DFT results

We ran SevenNet-l3i5 (machine-learned potential) on Ti6In2O (Fm-3m) (remark: without LO-TO splitting) and found that its highest Γ-point phonon frequency is 331 1/cm.